DFT results

| Crystal | Space group | System | Theory | Lattice constant a [Å] | Lattice constant c [Å] | Density [g/cm³] | Mean distance to the nearest neighbour [Å] | Shortest distance from Bi to its first shell of neighbours [Å] | Longest distance from Bi to its first shell of neighbours [Å] |
|---|---|---|---|---|---|---|---|---|---|
| intermetallic Ti7Bi | I4/mmm | +1.5% biaxial strain parallel to (110) | r²SCAN | 4.092 | 17.74 | 6.083 | 2.862 | 2.861 | 3.123 |